Calculated properties

Calculations on Ti3S (P42/n) with r²SCAN yield a mean Bader basin volume (Ti) of 13.4 Å³ and a mean Bader basin volume (S) of 19.1 Å³.
With r²SCAN, we obtain for Mg4Pd3 (R-3) a mean Bader basin volume (Mg) of 6.0 Å³ and a mean Bader basin volume (Pd) of 30.2 Å³.
Calculations on Sc2Pt4Ga3 (C2/m) with r²SCAN yield an interband ε2 (0.5 eV) of 41, an interband ε2 (0.75 eV) of 46, an interband ε2 (1 eV) of 37, an interband ε2 (1.25 eV) of 32, an interband ε2 (1.5 eV) of 29 and an interband ε2 (2 eV) of 19.
With r²SCAN, we obtain for NiSnP (P21/c) an absorption of a small sphere in water (400 to 700 nm) of 8.9 μm²/μm³ and an absorption of a small sphere in water (700 to 1350 nm) of 2.6 μm²/μm³.
With r²SCAN, we obtain for LaMgNiAl (Cmc21) a field gradient Vzz (La) of -9.48 ×10²¹ V/m², a field gradient's asymmetry (La) of 0.59, a quadrupole coupling size (La) of 47.2 MHz, a highest NQR line (La) of 9.75 MHz, a field gradient Vzz (Mg) of 1.08 ×10²¹ V/m² and a field gradient's asymmetry (Mg) of 0.12.
Calculations on TiTa2Ir (P42/mmc) with r²SCAN yield a volume of 16.6 Å³/atom.
Calculations on CaScMgPt2 (I-4m2) with r²SCAN yield an interband ε2 (0.5 eV) of 49, an interband ε2 (0.75 eV) of 31, an interband ε2 (1 eV) of 21, an interband ε2 (1.25 eV) of 18, an interband ε2 (1.5 eV) of 15 and an interband ε2 (2 eV) of 11.
Calculations on K2CuFeCl6 (Fm-3m) with r2SCAN+U shifted to the HSE06 gap yield a direct absorption at 589 nm of 67 per μm and an efficiency of an ideal solar cell 0.5 μm thick by direct absorption of 19.7 %.